Computed values

1. interstitial H in amorphous In-Ga-Zn oxide (In:Ga:Zn = 3:1:1), charge +1, as a hydroxyl whose O is bonded to Zn at 2.11 Å, In at 2.26 Å, In at 2.28 Å, with the next O 2.07 Å from H: r2SCAN (remark: a learned potential made the glass; this method's wavenumbers just missed their lab check) harmonic O-H stretch wavenumber 3515 cm-1, O-H bond length 0.977 Å, Bader charge of H 0.60 e
2. elementary step AlH$_{2}$(N(CH$_{3}$)$_{2}$)* → AlH(N(CH$_{3}$)$_{2}$)* + H* over the Al/Ir-terminated IrAl(110) slab: harmonic transition-state theory on optB88-vdW//rev-vdW-DF2 (remark: the same calculation in rev-vdW-DF2 missed its lab check on barriers) log10 of the reaction probability per collision from the gas (300 °C) 0.0
3. H$_{3}$PO$_{4}$ + InCl$_{2}$(PH$_{2}$)(H$_{2}$O) = P(O)(OH)$_{2}$(OInCl$_{2}$(H$_{2}$O)) + PH$_{3}$ (aqueous, forward reaction), 1 M undissociated species in pure water, implicit solvent only: r2SCAN-D4/SMD//B3LYP-D4 (remark: checked against only a few measurements) Gibbs energy of reaction at 25 °C -6.6 kJ/mol
4. the reaction BN(C(CH3)(NCH3))(CH3)* → Me-amd* + B* on Ru(10-11), Me-amd: N,N'-dimethylacetamidinate: harmonic transition-state theory on r2SCAN+rVV10//rev-vdW-DF2 (remark: the same calculation in rev-vdW-DF2 missed its lab check on barriers) log10 of the forward rate constant in s⁻¹ (200 °C) 2.9, log10 of the forward rate constant in s⁻¹ (300 °C) 4.5, log10 of the forward rate constant in s⁻¹ (400 °C) 5.7, log10 of the backward rate constant in s⁻¹ (300 °C, per site at unit coverages) 2.9
5. monoclinic IGZO (P2/m), Au$_{Ga}$ center, Ga and Zn ordered in rows, charge +1, spin 1/2, about Cs symmetry, nucleus: Au with 5 O at 1.98 to 2.24 Å, part of the defect, 2.24 Å from the atom with the most spin: HSE06 net spin on the atom (in its Voronoi cell) 0.240 electrons, net p spin on the atom (in its PAW sphere) 0.011 electrons, net d spin on the atom (in its PAW sphere) 0.208 electrons
6. amorphous indium gallium zinc oxide with an atomic ratio of In:Ga:Zn = 10:1:1, O atom (bonded to 2 In and 1 Ga; 2.96 Å from the defect) at interstitial H (charge +1; as a hydroxyl; nearest metals In at 2.6 Å, In at 2.6 Å, Ga at 2.7 Å, In at 3.1 Å and Zn at 3.2 Å): r2SCAN (remark: not checked against measurements; a learned potential made the glass; without the cell's charged background, about 0.2 eV higher per unit of positive charge; with the core hole its sign may differ) initial-state O 1s binding-energy shift (relative to its element's mean in the defect-free film) 0.10 eV, initial-state O 1s binding-energy shift (relative to the same atom without the defect) 0.05 eV
7. CoCl$_{2}$ (bulk) (R-3m), etch reaction CoCl2(s) + 2 H2(g) → CoH2(g) + 2 HCl(g): RPBE//r2SCAN+rVV10 (remark: only r2SCAN+rVV10 has a lab check's verdict) overall reaction energy per atom removed 3.83 eV
8. *NH$_{3}$ → *NH$_{2}$ + *H on NH*-precovered Mo(110), 12.5 NH* nm⁻², slab cell with a surface area of 1.12 nm²: r2SCAN+rVV10//rev-vdW-DF2 (remark: the same calculation in rev-vdW-DF2 missed its lab check on clean surfaces' barriers) activation barrier from the adsorbed reactant 1.09 eV, reverse activation barrier from the separately adsorbed products 1.59 eV, energy of the transition state relative to the gas-phase reactant 0.44 eV, energy of the transition state less that on the clean surface, both relative to the gas 0.87 eV
9. Ga$_{2}$O$_{3}$ (amorphous), O atom (neighbours Ga at 1.85 Å (which has 4 O), Ga at 1.88 Å (5 O), Ga at 2.12 Å (6 O); 2.18 Å from the defect) at an O vacancy (charge +1; the missing O was bonded to 4 Ga; nearest metals Ga at 1.7 Å, Ga at 2.1 Å, Ga at 2.2 Å, Ga at 2.3 Å and Ga at 3.3 Å): r2SCAN (remark: a learned potential made the glass; this form is never the stable one in HSE06) net s spin on the atom (in its PAW sphere) 0.008 electrons, net p spin on the atom (in its PAW sphere) 0.059 electrons
10. aqueous cleavage of the Ge-F bond of Ge(OH)3-F by H2O2 (keeping its O-O bond), 3 additional explicit water molecules, 1 M etchant, associative mechanism: LC-ωPBE-D3(BJ)/SMD//B3LYP-D4 (remark: this method missed its lab check; the change with temperature is unreliable) log10 of the Eyring rate per bond in s⁻¹ (80 °C, 1 mol/L of etchant) 3.0
11. hydroxylated α-Al2O3(0001), with 15.3 bridging OH per nm², C atom (bonded to 3 H and Al; one of 3 alike) of intact adsorbed AlMe3, coverage 0.73 per nm²: PBEsol ΔSCF on r2SCAN+rVV10 geometries (remark: its lab check passed, but had no case like this) core-level C 1s binding energy (from the vacuum level of the adsorbate-free surface, calibrated to one measured line) 287.74 eV
12. a-MoO$_{3}$ with 4.1 OH/nm² (Mo native oxide model), reaction [C2H3O2]* + HfCl4 → Cl* + [C2H3O2]HfCl3* at a full inhibitor layer of acetic acid (bound by AcOH + OH* → C2H3O2* + H2O; 4.1 per nm²), 1.46 nm² slab cell, gas phase at 10 Pa: transition-state theory on HSE06-D3(BJ)//r2SCAN+rVV10 (remark: not checked against measurements; a lower path may exist; a structure isn't fully relaxed; a surface atom is drawn up, over an unknown barrier; from a constrained structure, not a true saddle; in the adsorbed product the ligand only bridges to the surface; one patch of a glass that a learned potential made; other bonds change too; the product can fall back, so it assumes a further step that takes 1 s; the reference layer relaxed to a lower form; with estimated vibrations) log10 of the net rate per site in s⁻¹, ignoring competing reactions (150 °C) -2.6, log10 of the net rate per site in s⁻¹, ignoring competing reactions (250 °C) -4.8, log10 of the net rate per site in s⁻¹, ignoring competing reactions (350 °C) -6.2